Simulation summary

Task: estimate the DFT-PBEsol result for LaZn5 [P6/mmm].
Answer: N(E) within ~0.4 eV of E_F 0.395 states/eV per atom

Q: What does DFT-PBE give for Ga replacing Sn (site 1 of 2) in AgCu5Sn2 [Pmm2] (x_Ga = 12.5%)?
A: The N(E) within ~0.4 eV of E_F is 0.274 states/eV per atom.